{"compound": "gallium nitride (GaN)", "system": "cadmium atom occupying a gallium lattice site, charge 0, spin 1/2, about Cs symmetry, nucleus: Ga with 4 N at 1.91 to 1.95 Å, 4.77 Å from the atom with the most spin, mean of 2 alike", "method": "DD-PBE0 on HSE06 geometries", "⁶⁹Ga quadrupole coupling constant [MHz]": -8.32, "Voronoi atomic spin population ρ [electrons]": 0.000}